Simulation summary

amorphous As27Ge18Si13Te34.4Se7.6
functional: a learned potential
density: 4.687 g/cm^3
number of atoms per unit volume: 32.49 atoms/nm³
average coordination number: 2.926